Calculated properties

We ran HSE06 hybrid DFT on cubic perovskite calcium metastannate (No. 221) and found that its lowest zone-centre optic mode frequency (negative when imaginary) is -129.5 cm⁻¹.

We ran MACE-MPA-0 (machine-learned potential) on K3TaSeTe3 (No. 160) and found that its lowest zone-centre optic mode frequency (negative when imaginary) is 44.95 cm⁻¹.